formula & case & theory & remark & intrinsic coercive field from max. dE/dP along the path, forward switching [MV/cm] & backward intrinsic coercive field (maximum-slope estimate from the switching path) [MV/cm] \\
\hline
scandium-doped HfO$_2$ in the polar Pca2_1 phase, Sc on 6.25% of cation sites with compensating V_O on 1.56% of O sites & (111) film at -3% biaxial strain, one quasi-random Hf30Sc2O63 cell, uniform polarization reversal with oxygen crossing the cation planes, through Pbcm & LDA & the same calculation in r2SCAN+rVV10 missed its lab check; real films switch at far lower fields & 18.3 & 19.6 \\
wurtzite-type ZnO with sodium substituted on 4.17% and gallium on 4.17% of the cation sites & stress-free, one quasi-random Zn44Na2Ga2O48 cell, uniform polarization reversal through the layered hexagonal structure & LDA & the same calculation in r2SCAN+rVV10 missed its lab check; real films switch at far lower fields & 19.1 & 18.7 \\
wurtzite Al0.67Sc0.33N with Mg on 4.17% of the cation sites and Ti on 4.17% of the cation sites & stress-free, one quasi-random Al28Sc16Ti2Mg2N48 cell, uniform polarization reversal through the layered hexagonal structure & GGA-PBEsol & the same calculation in r2SCAN+rVV10 missed its lab check; real films switch at far lower fields & 5.8 & 5.1 \\
ZrO$_2$ in the polar orthorhombic Pca2_1 phase & (101) film at +1% biaxial strain, uniform polarization reversal with oxygen crossing the cation planes, through Pbcm & r²SCAN & the same calculation in r2SCAN+rVV10 missed its lab check; real films switch at far lower fields & 15.8 & 15.8 \\
wurtzite-type GaN with calcium substituted on 8.33% and tin on 8.33% of the cation sites & stress-free, one quasi-random Ga40Ca4Sn4N48 cell, uniform polarization reversal through the layered hexagonal structure & LDA & the same calculation in r2SCAN+rVV10 missed its lab check; real films switch at far lower fields & 35.4 & 33.3 \\
wurtzite-type Al$_{0.67}$Sc$_{0.33}$N with calcium substituted on 2.08% and titanium on 2.08% of the cation sites & stress-free, one quasi-random Al30Sc16TiCaN48 cell, uniform polarization reversal through the layered hexagonal structure & GGA-PBEsol & the same calculation in r2SCAN+rVV10 missed its lab check; real films switch at far lower fields & 8.0 & 7.7 \\
Hf$_{0.5}$Zr$_{0.5}$O$_2$ in the polar orthorhombic Pca2_1 phase & (011) film at +1% biaxial strain, one quasi-random Hf16Zr16O64 cell, uniform polarization reversal with oxygen crossing the cation planes, through Pbcm & r²SCAN & the same calculation in r2SCAN+rVV10 missed its lab check; real films switch at far lower fields & 16.1 & 16.3 \\
wurtzite AlN with Hf on 6.25% of the cation sites and compensating vacancies on 2.08% of the cation sites & (0001) film at -1% biaxial strain, one quasi-random Al44Hf3N48 cell, uniform polarization reversal through the layered hexagonal structure & r²SCAN & the same calculation in r2SCAN+rVV10 missed its lab check; real films switch at far lower fields & 34.6 & 34.5 \\
polar orthorhombic (Pca21) Hf$_{0.5}$Zr$_{0.5}$O$_2$ with Sn on 6.25% of the cation sites & (111) film at +2% biaxial strain, one quasi-random Hf15Zr15Sn2O64 cell, uniform polarization reversal with the polar and spacer layers swapping roles & r²SCAN & the same calculation in r2SCAN+rVV10 missed its lab check; another path to the same state is lower; real films switch at far lower fields & 7.6 & 7.8 \\
polar orthorhombic (Pca21) Hf0.25Zr0.75O2 with Si on 3.12% of the cation sites & stress-free, one quasi-random Zr24Hf7SiO64 cell, uniform polarization reversal through the tetragonal structure & LDA & the same calculation in r2SCAN+rVV10 missed its lab check; real films switch at far lower fields & 9.7 & 9.8 \\
Sc,H-codoped polar orthorhombic ZrO$_2$ (Pca2₁) with Sc on 6.25% of cation sites and H on 3.12% of anion sites & stress-free, one quasi-random Zr30Sc2O62H2 cell, uniform polarization reversal with the polar and spacer layers swapping roles & r²SCAN & the same calculation in r2SCAN+rVV10 missed its lab check; another path to the same state is lower; real films switch at far lower fields & 15.2 & 10.9 \\
calcium-doped Hf$_{0.5}$Zr$_{0.5}$O$_2$ in the polar Pca2_1 phase, Ca on 6.25% of cation sites with compensating V_O on 3.12% of O sites & (001) film at 0% biaxial strain, one quasi-random Hf15Zr15Ca2O62 cell, uniform polarization reversal with oxygen crossing the cation planes, through Pbcm & GGA-PBEsol & the same calculation in r2SCAN+rVV10 missed its lab check; real films switch at far lower fields & 18.2 & 18.3 \\